thermal ALD of platinum films on the Pt(111) substrate by sequential exposures to [Pt(acac)2] and O3, doses: 10 Pa for 2 s then 100 Pa for 10 s, with 5 s purges, acac: acetylacetonate by a mean-field microkinetic model on RPBE//rev-vdW-DF2 (worse than guessing on published processes) (remark: this model missed its lab check; the model has no sink for the precursor's carbon, so any that stays limits growth; saturation is unsure, as dense layers rebuild the surface; etching; that may be false, as this functional puts deposition too far uphill; etching may be this functional's error) → net growth per cycle (GPC) of Pt at 400 °C -6.2e+06 atoms/nm²